[ωB97X-D3(BJ)] gaseous Si(OMe)3(Me-amd), name: (N,N'-dimethylacetamidinato)trimethoxysilane: length of the shortest bond between central Si and ligand O = 1.625 angstrom, longest center-to-ligand Si–O distance = 1.642 angstrom, length of the shortest bond between central Si and ligand N = 1.748 angstrom, longest center-to-ligand Si–N distance = 2.699 angstrom, N–Si–N angle = 56 °, narrowest N–Si–O angle = 85 °